{"compound": "Pd4AgHg3", "space_group": "P4/mmm", "method": "r2SCAN", "adsorption energy of H by r2SCAN [eV]": -0.28, "adsorption energy of H less that of S by r2SCAN [eV]": 0.44}
{"compound": "Ni3Cu2Al5", "space_group": "P4/mmm", "system": "slab: large", "method": "r2SCAN", "adsorption energy of H by r2SCAN [eV]": -0.46, "adsorption energy of CH3 by r2SCAN [eV]": 0.78, "adsorption energy of H less that of CH3 by r2SCAN [eV]": -1.24}
{"compound": "MgHf3Zn2Al18", "space_group": "Pmmm", "system": "(0 0 1)-oriented surface, slab: large", "method": "r2SCAN", "adsorption energy of H by r2SCAN [eV]": -0.03, "adsorption energy of N by r2SCAN [eV]": -1.28, "adsorption energy of H less that of N by r2SCAN [eV]": 1.24}
{"compound": "PtAlSi", "space_group": "F-43m", "system": "(1 1 1)-oriented surface", "method": "r2SCAN", "adsorption energy of H by r2SCAN [eV]": -0.51, "adsorption energy of CO by r2SCAN [eV]": -0.92, "adsorption energy of H less that of CO by r2SCAN [eV]": 0.41}
{"compound": "Rh5IrSe8", "space_group": "P2/m", "system": "(1 0 0)-oriented surface, slab: large", "method": "r2SCAN", "adsorption energy of H by r2SCAN [eV]": -0.45, "adsorption energy of S by r2SCAN [eV]": -1.09, "adsorption energy of H less that of S by r2SCAN [eV]": 0.64}
{"compound": "Ta3Sb", "space_group": "P4/nmm", "system": "(001) surface, slab: large", "method": "r2SCAN", "adsorption energy of H by r2SCAN [eV]": 0.52}
{"compound": "MoGeSi", "space_group": "P4/nmm", "system": "(001) surface, slab: large", "method": "r2SCAN", "adsorption energy of H by r2SCAN [eV]": -0.11, "adsorption energy of Cl by r2SCAN [eV]": -0.78, "adsorption energy of H less that of Cl by r2SCAN [eV]": 0.67}
{"compound": "YNiO3", "space_group": "Pnma", "system": "(121) surface", "method": "r2SCAN", "adsorption energy of H by r2SCAN [eV]": -1.61, "adsorption energy of CH3 by r2SCAN [eV]": -0.31, "adsorption energy of H less that of CH3 by r2SCAN [eV]": -1.30}